Simulation summary

r2SCAN on HSE06 geometries predicts that a Ru-on-Hf substitution in m-hafnium dioxide (charge +1, spin 3/2, about C1 symmetry, nucleus: O with 1 Ru at 1.93 Å and 2 Hf at 2.11 Å, 1.93 Å from the atom with the most spin) has a ¹⁷O quadrupolar coupling constant CQ of -4.65 MHz and a ∫(ρ↑ − ρ↓) dV over the atom's Voronoi cell of 0.104 electrons.
HSE06 on r2SCAN+rVV10 geometries gives Al-doped antipolar o-ZrO2 (Pbca), Al on 6.25% of cation sites, 1.56% compensating and 3.12% uncompensated V_O as fractions of O sites (fully relaxed, single Zr30Al2O61 SQS) (remark: not checked against measurements) an E_HOMO − E_HOMO(polar Pca2_1 phase), anion-aligned of -0.19 eV and a lowest unoccupied level relative to that of the polar Pca21 phase, aligned at the anions of 0.24 eV.
DD-RSH-CAM + a hydrogenic model with r2SCAN's band mass predicts that Na in an interstitial position in wurtzite cadmium(II) sulfide (remark: a lower state may be missing; this method missed its lab check) has a (1+/0) donor level above the valence band of 2.78 eV and a (1+/0) donor level below the conduction band of 0.03 eV. In experiments on CdS (P63mc), the defect level below the conduction band is 31.5 meV (for Na, interstitial donor) and the defect level below the conduction band is 31.5 meV (for Na, donor, interstitial).
r2SCAN gives gallium(III) arsenide (GaAs) in F-43m (under uniaxial tension along [110], all other stress components relaxed) (remark: this method missed its lab check) a theoretical tensile strength, taken at the first true-stress peak of 13.6 GPa and an ideal strength to Young's modulus ratio of 0.113.
ωB97M-V//ωB97X-D3(BJ) gives the gas-phase dissociation Mo(NCMe)⁻ → Mo⁻ + MeCN (NCMe: acetonitrile) (remark: not checked against measurements; a ground state's spin is unsure) a dissociation energy at 0 K of 0.58 eV.
r2SCAN predicts that an In atom (bonded to 6 O; 2.88 Å from the defect) at interstitial H (charge +1; as a hydroxyl; nearest metals In at 2.4 Å, In at 2.7 Å, Zn at 2.8 Å, Ga at 2.8 Å and In at 2.9 Å) in amorphous-phase InGaZnO4 (remark: such values missed their lab check, which had only other elements; a learned potential made the glass; the sign means little, as η is near 1) has a C_Q(¹¹⁵In) of -203 MHz and a quadrupole asymmetry parameter η of 1.
ωB97M-V//r2SCAN+rVV10 gives the reaction O-Hf(OMe)3* + H2O → O-Hf(OH)(OMe)2* + MeOH (co-reactant's ligand exchange; following O-H* + Hf(OMe)4 → O-Hf(OMe)3* + MeOH; the grafted Hf is bonded to one O and one OH of the surface) on α-cristobalite SiO2(101) with 4.9 Q3 silanols (single Si-OH) per nm² (A = 1.63 nm² per surface cell) (remark: not checked against measurements) a precursor-state adsorption energy before reaction (negative = bound) of -0.89 eV, a ΔE_rxn from the separated reactants to the separated products of 0.03 eV, an energy of reaction from isolated reactants to adsorbed products, before any product desorbs of -0.81 eV and an E_des of the gaseous product of 0.84 eV.
RPBE//rev-vdW-DF2 gives atomic H adsorbed on Al/Ni-terminated NiAl(110) precovered with 4.3 CN per nm² (in-plane cell area 0.94 nm²) (remark: the same calculation in rev-vdW-DF2 missed its lab check on clean surfaces; the search may have missed a lower arrangement of the layer) a formation energy E_f with respect to gaseous H2 of -0.10 eV and a coverage-induced change in adsorption energy from the clean surface (positive if weaker) of 0.07 eV.
transition-state theory on HSE06-D3(BJ)//r2SCAN+rVV10 gives the reaction O-H* + Ru(dmbd)(CO)3 → O-Ru(CO)3(dmbd·H)* (Ru(dmbd)(CO)3 = tricarbonyl(2,3-dimethylbutadiene)ruthenium) on a-WO3 surface (4.1 OH nm⁻²) representing the native oxide of tungsten (10 Pa gas pressure, 1.46 nm² cell) (remark: r2SCAN+rVV10 missed its lab check on sticking probabilities; a lower path may exist; one patch of a glass that a learned potential made; the product can fall back, so it assumes a further step that takes 1 s) a log10 of net reaction events per site per second at 150 °C, disregarding competing reactions of -6.5, a log10 of net reaction events per site per second at 250 °C, disregarding competing reactions of -8.2, a log10 of net reaction events per site per second at 350 °C, disregarding competing reactions of -9.3 and a log10 of net reaction events per site per second at 450 °C, disregarding competing reactions of -10.1.
r2SCAN+rVV10 gives the reaction O-H* + Ru(EtCp)2 → O-Ru(EtCp)* + EtCpH (Ru(EtCp)2 = bis(ethylcyclopentadienyl)ruthenium) at a full inhibitor layer of butylphosphonic acid (bound by BuPO3H2 + OH* → PC4H10O3* + H2O; 4.5 per nm²) on hydroxylated m-ZrO2(-111) with 4.5 bridging OH/nm² (A = 1.33 nm² per cell) (remark: not checked against measurements; from a constrained structure, not a true saddle; the reference layer relaxed to a lower form) a transition-state level, with the zero of energy at the separated reactants of 9.16 eV, an activation barrier from the adsorbed state of 9.97 eV and a change in transition-state energy due to the inhibitor (inhibited − uninhibited, most favorable site on each) of 8.37 eV.
ωB97M(2)//PBE0-D3(BJ) predicts that the gas-phase reaction Ge(NMe2)2(OiPr)2 → Ge(NMe2)(OiPr)2 + NMe2 (remark: not checked against measurements) has a bond-breaking enthalpy at 298 K of 323.6 kJ/mol.
RPBE//rev-vdW-DF2 predicts that CO adsorbed on Si-terminated Mo5Si3(110) (remark: the same calculation in rev-vdW-DF2 missed its lab check on binding energies) has a Gibbs free energy change on adsorption (harmonic) at 200 °C and 10 Pa of -0.07 eV, a Gibbs free energy change on adsorption (harmonic) at 300 °C and 10 Pa of 0.16 eV and a Gibbs free energy change on adsorption (harmonic) at 400 °C and 10 Pa of 0.39 eV.
harmonic transition-state theory on rev-vdW-DF2 gives the reaction CH3C(CH2)C(CH2)CH2* → CH3C(CH)C(CH2)CH2* + H* on Al-terminated RuAl(100) (remark: this method missed its lab check on barriers) a log10 of the forward rate constant in s⁻¹ at 200 °C of 1.2, a log10 of the forward rate constant in s⁻¹ at 300 °C of 3.4, a log10 of the forward rate constant in s⁻¹ at 400 °C of 4.9 and a log10 of the reverse rate coefficient in s⁻¹ per surface site at 300 °C, for unit coverages of the reacting species of 6.5.
HSE06 gives O_i defect in an MIM stack, Pt(111)/a-ZrO2/Pt(111) (N = 9.9×10¹³ cm⁻², inside the electrode at 3.7 Å from interface 1) (remark: one site in one model; run without spin) a Bader charge of the O atom of -0.82 e.
scalar-relativistic MP2 predicts that a pair of neutral Tc and Pt atoms in vacuum (lowest-energy state found, with respect to the isolated atoms) (remark: not checked against measurements; lacks spin-orbit coupling, which matters here; less sure, as one determinant describes the pair poorly) has an interatomic potential at 1.1 Å of 151.1 eV, an interatomic potential at 2 Å of -2.543 eV and an interatomic potential at 2.2 Å of -3.274 eV.
r2SCAN+SOC + Boltzmann transport with a constant relaxation time gives Ba1 Os2 P2 in I4/mmm (after r2SCAN structural relaxation) (remark: the same calculation in r2SCAN missed its lab check on Hall coefficients for a constant mean free path; so anisotropic that a polycrystal's value can lie far from the mean) an ordinary RH at 295 K (H ∥ a, low-field limit, negative if electron-like) of 2.14 ×10⁻¹⁰ m³/C, an ordinary Hall coefficient R0 in the low-field limit (T = 295 K, H ∥ c, negative for electrons) of -4.73 ×10⁻¹⁰ m³/C and a direction-averaged ordinary low-field Hall coefficient RH at 295 K (negative for electrons) of -0.150 ×10⁻¹⁰ m³/C.
HSE06 on r2SCAN geometries predicts that ZnO (P63mc) with Sn on 6.25% of the Zn sites (2.6×10²¹ cm⁻³) (periodic array of neutral dopants, at the undoped r2SCAN lattice, no spin-orbit coupling) (remark: not checked against measurements) has a mean energy of the Sn p level in the conduction band (above the valence band edge) of 5.84 eV, a bottom of the Sn p level in the conduction band (above the valence band edge) of 5.72 eV, a top of the Sn p level in the conduction band (above the valence band edge) of 5.89 eV, a filling of the Sn p level in the conduction band of 0.0 % and a share on Sn of the Sn p level in the conduction band of 38 %.
r2SCAN+rVV10 gives Ni_5 cluster on hydroxylated α-Al2O3(0001) with 15.3 bridging OH groups per nm² (minimum-energy configuration found, non-reacted with the surface) (remark: this method missed its lab check; a much lower form may have been missed) an energy gain per atom on clustering of isolated adatoms (positive if clustering is favorable) of 1.50 eV, an energy per metal atom referenced to the bulk phase of the metal of 2.14 eV, an Eb/n relative to isolated gas-phase atoms (positive = bound) of 2.71 eV and an energy to split into supported clusters of 3 and 2 atoms of 2.80 eV.
LC-ωPBE-D3(BJ)/SMD//B3LYP-D4 predicts that the breaking of the Si–C bond in Si(OH)2F-CH2SiH3 (model cluster for SiC or SiCO) by aqueous HF (direct mechanism with no adduct intermediate, 3 additional explicit waters, etchant concentration 1 mol/L) (remark: this method missed its lab check) has a Gibbs free energy of the reactant complex relative to the separated reactants at 25 °C of 19.7 kJ/mol, a Gibbs energy of the transition state relative to the separated reactants (Si-F forms, Si-C breaks and 3 H transfers, 25 °C) of 155.8 kJ/mol and a relative Gibbs energy of the post-reaction complex (25 °C, separated reactants as zero) of -64.1 kJ/mol.
transition-state theory on r2SCAN+rVV10 gives the reaction N-H* + Ru(EtCp)(dmpd) → N-Ru(EtCp)* + Hdmpd (Ru(EtCp)(dmpd) = (2,4-dimethylpentadienyl)(ethylcyclopentadienyl)ruthenium) on AlN(0001) with 3/4 ML NH2 and 1/4 ML NH3 on the top-layer Al atoms (10 Pa gas pressure, 1.00 nm² cell) (remark: this method missed its lab check on sticking probabilities; a higher saddle may lie on the way; crowded by its periodic images; the polar slab has an unscreened field) a log10 of net reaction events per site per second at 150 °C, disregarding competing reactions of -25.2, a log10 of net reaction events per site per second at 250 °C, disregarding competing reactions of -20.6, a log10 of net reaction events per site per second at 350 °C, disregarding competing reactions of -17.5 and a log10 of net reaction events per site per second at 450 °C, disregarding competing reactions of -15.2.
r2SCAN+rVV10 predicts that Si2Cl6 adsorbed on Ru(0001) precovered with 1 ML H in fcc hollows (undissociated, 0.99 molecules/nm²) has a minimum non-bonding separation of adsorbate Cl from surface Ru of 3.86 Å, a largest Si-Si bond length change, adsorbed minus free molecule of 0.032 Å and a largest-magnitude change in Si-Cl bond length on adsorption (signed) of 0.003 Å.
B2GP-PLYP-D3(BJ)//ωB97X-D3(BJ) gives I⁻ formation from gaseous WI6 by electron-induced ion-pair dissociation, leaving WI5⁺ (remark: not checked against measurements; a ground state's spin is unsure; the neutral has a lower form) a reaction threshold energy from thermochemistry at 0 K of 5.68 eV.
scalar-relativistic r2SCAN predicts that an isolated pair of neutral Ag and Os atoms (lowest electronic state found, positive if the Os end is positive) has a dipole moment at a separation of 1.5 Å of 0.21 D, a dipole moment at a separation of 1.6 Å of -0.05 D, a dipole moment at a separation of 1.8 Å of 0.00 D, a dipole moment at a separation of 2 Å of -0.57 D, a dipole moment at a separation of 2.2 Å of -0.95 D and a dipole moment at a separation of 2.4 Å of -1.24 D.
r2SCAN gives an In atom (bonded to 6 O; 3.20 Å from the defect) at an O vacancy holding two H (charge +2; as one H on metal and a hydroxyl; the missing O was bonded to 4 In and 1 Zn; nearest metals Zn at 2.0 Å, In at 2.3 Å, In at 2.6 Å, In at 2.7 Å and In at 2.8 Å) in amorphous indium zinc oxide with an atomic In:Zn ratio of 5:1 (remark: such values missed their lab check, which had only other elements; a learned potential made the glass) a C_Q(¹¹⁵In) of -166 MHz and a quadrupole asymmetry parameter η of 0.26.
PBE0-D3(BJ)//ωB97X-D3(BJ) predicts that dissociative electron attachment to gas-phase IrOCl yielding IrCl⁻ + O (remark: not checked against measurements; a ground state's spin is unsure) has a reaction threshold energy from thermochemistry at 0 K of 3.23 eV.
B2GP-PLYP-D3(BJ)//ωB97X-D3(BJ) gives the gas-phase ion-pair formation e⁻ + AuCl(C2H4) → Au(C2H4)⁺ + Cl⁻ + e⁻ (remark: not checked against measurements) a reaction threshold energy from thermochemistry at 0 K of 7.73 eV.
LAK on r2SCAN geometries gives an In atom (neighbours O at 2.08, 2.14, 2.26 and 2.32 Å; H at 2.01 Å; nearest metal Ga at 2.96 Å; 2.01 Å from the defect) at an O vacancy holding one H (charge 0; as H on metal; the missing O was bonded to 1 In, 1 Ga and 1 Zn; nearest metals Ga at 1.8 Å, In at 2.1 Å, Zn at 2.5 Å, Ga at 2.9 Å and Zn at 3.1 Å) in amorphous 1:2:1 indium-gallium-zinc oxide (remark: a learned potential made the glass; it may ionize in a larger cell; this form is never the stable one in HSE06) an integrated s spin density within the atom's PAW sphere of 0.070 electrons, a np↑ − np↓ within the atomic PAW sphere of 0.039 electrons and a d contribution to the atomic spin moment inside the PAW sphere of 0.007 electrons.
RPBE on r2SCAN geometries predicts that a PKA on the N sublattice of silicon nitride (Si3N4) (β-Si3N4 lattice, site on a triad axis, 3-fold coordinated by Si, cell size 182 atoms, temperature 0 K, recoil misaligned from [-1010] by ca. 3° and aimed 50° off a bonded neighbour, Si atom at a lateral offset of 1.3 Å and a forward distance of 1.1 Å, one event with 14.3 eV transferred to the struck atom) (remark: not checked against measurements) has a max. PE over trajectory frames (perfect lattice taken as zero) of 11.52 eV.
LC-ωPBE-D3(BJ)/SMD//B3LYP-D4 gives the aqueous cleavage of the Si-N bond of Si(NH2)2-NH in the ring Si(NH2)2NH(SiH2NH) (a cluster model of silicon nitride) by HF2⁻ (3 further explicit waters, etchant at 1 mol/L, associative path) (remark: this method missed its lab check; ωB97M-V's Si-N barriers are far below those from measured etch rates) a free energy of activation ΔG_act (25 °C, max. rise from reactants or any prior minimum) of 39.2 kJ/mol and a decadic logarithm of the Eyring–Polanyi rate per bond in s⁻¹ at 25 °C with etchant at 1 mol dm⁻³ of 5.9.
r2SCAN gives As in an interstitial position in rutile germanium oxide in P42/mnm a net atomic charge of As from Bader analysis, defect charge state +3 of 1.99 e and a net atomic charge of As from Bader analysis, defect charge state +1 of 1.15 e.
r2SCAN ΔSCF on r2SCAN+rVV10 geometries predicts that a surface Si atom (bonded to 3 C, and to C of the adsorbate; level with the adsorbate-free surface's top heavy atom) beside reacted CF2 (turned into CHF2 (with H from the slab, on Si)) on 4H-SiC(0001) slab with one H atom bonded to each top-layer Si atom (θ = 1.02 nm⁻²) (remark: other products may be lower) has a Si 2p3/2 BE (vs. E_vac of the adsorbate-free surface, one-point calibration to experiment) of 105.67 eV, a silicon 2p3/2 core-electron binding energy shift (ΔCEBE) from the same level in the substrate of 0.04 eV, a Si 2p3/2 XPS shift due to initial-state effects, measured from the substrate's own peak of -0.14 eV and a Si 2p3/2 final-state shift vs. the substrate line of 0.18 eV.
PBEsol ΔSCF on HSE06 geometries predicts that a Si atom (bonded to 4 Si at 2.33 to 2.48 Å; 2.6 Å from the defect's centre; 3.6 Å into the Si from the interface) at interstitial H (charge -1; 2.5 Å into the Si from the interface) in a stack of model 2 of the SiO2/Si(001) interface (remark: atoms' shifts narrowly missed their lab check; one small model of the interface; the frozen core made Si's shifts 12% too large in test molecules) has a Si 2p BE shift (zero at the mean line inside defect-free Si) of -0.69 eV, an initial-state (IS) core-level shift ΔEIS of Si 2p, with the mean binding energy inside the defect-free silicon taken as zero of -0.68 eV and a final-state relaxation part of the Si 2p chemical shift vs. the average line inside defect-free silicon of -0.01 eV.